Computed values

Within CHGNet 0.3.0 (machine-learned potential), Sr3HfVO7 (I4mm) is found to have a compression modulus of 126 GPa. SnSiO4 (Cmmm, #65) was studied in GGA-PBE (remark: without LO-TO splitting), where its top zone-centre optical mode equals 802 1/cm. gamma-trigermanium tetranitride (-1% uniaxial strain along [110]) was studied in GGA-PBE, where its average electron effective mass equals 0.19 m₀. Zr2V12Fe5 (R-3m, #166) was studied in GGA-PBE, where its highest spin moment of any atom equals 2.040 μB.